DFT results

| crystal | symmetry | system | functional | remark | result |
|---|---|---|---|---|---|
| gaseous WSF2⁺ | - | doublet, cation of: difluorosulfidotungsten | ωB97X-D3(BJ) | - | harmonic wavenumber (mode 1 of 6 in ascending order) 67 cm-1; harmonic wavenumber (mode 2 of 6 in ascending order) 199 cm-1; harmonic wavenumber (mode 3 of 6 in ascending order) 210 cm-1; harmonic wavenumber (mode 4 of 6 in ascending order) 642 cm-1; harmonic wavenumber (mode 5 of 6 in ascending order) 773 cm-1; harmonic wavenumber (mode 6 of 6 in ascending order) 786 cm-1 |
| hydroxylated α-Al2O3(0001) (5.1 terminal OH/nm², 5.1 bridging OH/nm²) | - | band of the Al-O stretch of OH bonded to Al (mixed with the motion of the slab's own bonds; 7 modes per cell), slab model with a cell area of 1.4 nm² | rev-vdW-DF2 | such values missed their lab check in r2SCAN+rVV10 | harmonic wavenumber (intensity-weighted mean) 847 cm-1 |
| chlorine-covered silicon (110) | - | band of the symmetric Si-Cl stretch of Cl bonded to Si (one mode per cell) at the reacting site after the step SiCl2(g) + Cl* → SiCl3* (at a surface Si atom), slab model with a cell area of 1.3 nm² | r²SCAN+rVV10 | the product may have lower forms | harmonic wavenumber 502 cm-1 |
| bare (0001)-oriented β-Si3N4 surface | - | band of the rock of CH2 bonded to C and N (mixed with the rock of CH3 bonded to C; 3 modes per cell) at the reacting site after the step Hf(NEtMe)4 → Hf(NEtMe)3* + NEtMe*, slab model with a cell area of 1.5 nm² | rev-vdW-DF2 | such values missed their lab check in r2SCAN+rVV10; the product may have lower forms | harmonic wavenumber (intensity-weighted mean) 765 cm-1 |
| amorphous SiO2 with 4.1 OH per nm² | - | band of the bend of OH bonded to Si (mixed with the Si-O stretch of OH bonded to Si; motion of the slab's own bonds; the 4th highest in wavenumber of 4 such; one mode per cell) at the reacting site before the step O-H* + Hf(NEtMe)4 → O-Hf(NEtMe)3* + HNEtMe, 1.5 nm² cell | r²SCAN+rVV10 | such values missed their lab check in r2SCAN+rVV10; one small patch, and a learned potential made the glass; less sure, as it couples to atoms that were held | harmonic wavenumber 832 cm-1 |
| monoclinic HfO2 | P21/c | interstitial F next to interstitial H, charge +1, C1 symmetry, local vibrational mode: the highest of 3, mainly a stretch of O-H | HSE06 at r²SCAN's lattice | - | harmonic wavenumber 3623 cm-1 |
| 4H-SiC | P63mc | P on C's site next to interstitial H, 4H polytype, charge 0, Cs symmetry, local vibrational mode: the 3rd highest of 3 | r2SCAN | - | harmonic wavenumber 1340 cm-1; harmonic wavenumber (D in place of the defect's H) 998 cm-1 |
| otherwise H-covered Ge(001)-2×1 | - | band of the Ge-H stretch of GeH bonded to two Ge (one mode per cell) at the reacting site after the step GeH3* → GeH* + H2(g) (at the two atoms of one dimer (Ge-GeH3 and Ge-H)), 2.6 nm² cell | r²SCAN+rVV10 | the product may have lower forms | harmonic wavenumber 1812 cm-1; anharmonic wavenumber (Morse estimate) 1730 cm-1; harmonic wavenumber with D in place of H 1290 cm-1 |